Calculated properties

r2SCAN run on Ca3IrIn5 [P-62m, No. 189], neutral indium vacancy finished: vacancy-induced change in total magnetic moment = 0.00 Bohr magnetons
r2SCAN+U+rVV10 run on TiF4 [P1, No. 1] finished: atomic volume = 13.6 Å³/atom
r2SCANh run on Ag8ReP7N16 [P-4, No. 81] finished: highest magnetic moment on any atom = 0.72 Bohr magnetons, Js = 0.00 T, min(E_non-FM) − EFM = -11.1 meV per magnetic atom
r2SCAN+rVV10 run on cristobalite-type BAsO4 [I-4] finished: vertical energy gap from the conduction band edge to the next band up = 2.98 eV, minimum splitting between the top two valence bands near the VBM = 0.00 eV, minimum eigenvalue of the hole effective-mass tensor = 2.52 m_0, largest principal effective mass of holes = 3.39 m_0, splitting between the spin-up and spin-down valence band maxima = 0.00 eV, energy separation between the highest and second-highest valence bands at the VBM k-point = 0.30 eV